Simulation summary

Calculations on the (130) surface of Ni3(AsO4)2 (space group Cmce) with r²SCAN yield an adsorption energy E_ads of H2O on a surface metal or metalloid cation of -1.48 eV, an adsorption energy E_ads of CO on a surface metal or metalloid cation of -0.99 eV and a ΔΔE_ads(CO − H2O) at a metal/metalloid ion site of 0.49 eV.
With r²SCAN, we obtain for Zr2TiO6 (space group P42/mnm) a B0 of 220 GPa.